{"compound": "amorphous InGaZnO_x (In/Ga/Zn molar ratio 2/1/2)", "system": "O atom (bonded to 3 In; 3.78 Å from the defect) at interstitial H (charge +1; as a hydroxyl; nearest metals In at 2.6 Å, In at 2.7 Å, Zn at 2.7 Å, Zn at 2.8 Å and Zn at 3.0 Å)", "method": "r2SCAN", "remark": "not checked against measurements; a learned potential made the glass; without the cell's charged background, about 0.2 eV higher per unit of positive charge; with the core hole its sign may differ", "initial-state contribution to the O 1s binding energy shift from the average over O atoms in the defect-free film [eV]": -0.16, "initial-state contribution to the O 1s binding energy shift, referenced to the same atom with no defect present [eV]": 0.00}
{"compound": "a-InGaZnO4 at a low density of 5.53 g/cm³", "system": "O atom (bonded to 1 In, 1 Ga and 2 Zn; 3.04 Å from the defect) at interstitial H (charge -1; as a hydroxyl; nearest metals Ga at 2.3 Å, Zn at 2.6 Å, In at 2.8 Å, In at 2.8 Å and Zn at 2.9 Å)", "method": "r2SCAN", "remark": "not checked against measurements; a learned potential made the glass; it may ionize in a larger cell; metals trap two of the electrons, and in HSE06 such forms are almost never as stable as charge +1; includes a lasting rearrangement of the glass; without the cell's charged background, about 0.2 eV higher per unit of positive charge; with the core hole its sign may differ", "initial-state contribution to the O 1s binding energy shift from the average over O atoms in the defect-free film [eV]": 0.28, "initial-state contribution to the O 1s binding energy shift, referenced to the same atom with no defect present [eV]": 0.21}